HfPt$_5$Si in P4/mmm by r²SCAN → states at Fermi level with spin-orbit coupling 0.14 per eV per atom, cohesive energy with spin-orbit coupling 6.20 eV/atom
TlHCO$_2$ in Pnna by r²SCAN → formation energy -0.94 eV per atom
Cu2ZnAsS4 in I-42m by r²SCAN → field gradient Vzz (Cu) -2.09 ×10²¹ V/m², field gradient's asymmetry (Cu) 0.00, quadrupole coupling size (Cu) 11.1 MHz, highest NQR line (Cu) 5.57 MHz, field gradient Vzz (Zn) 0.30 ×10²¹ V/m², field gradient's asymmetry (Zn) 0.00
Ca$_3$Ga$_2$As$_4$ in Pnnm by r²SCAN → calculated band gap 0.59 eV